Simulation summary

SrVOSe2 (No. 12) | DFT-r2SCAN | mean Bader basin volume (Sr) 17.1 Å³ | mean Bader basin volume (V) 9.8 Å³ | mean Bader basin volume (O) 14.1 Å³ | mean Bader basin volume (Se) 28.3 Å³
CeCr3(BO3)4 (No. 155) | r2SCAN+U | mean Bader basin volume (Ce) 17.1 Å³ | mean Bader basin volume (Cr) 7.7 Å³ | mean Bader basin volume (B) 1.5 Å³ | mean Bader basin volume (O) 12.7 Å³
BaSrZnF6 (P-31c) | DFT-r2SCAN | mean Bader basin volume (Ba) 26.8 Å³ | mean Bader basin volume (Sr) 17.4 Å³ | mean Bader basin volume (Zn) 8.7 Å³ | mean Bader basin volume (F) 17.6 Å³
MnAs2O6 (No. 162) | r2SCAN+U | mean Bader basin volume (Mn) 10.3 Å³ | mean Bader basin volume (As) 5.8 Å³ | mean Bader basin volume (O) 12.1 Å³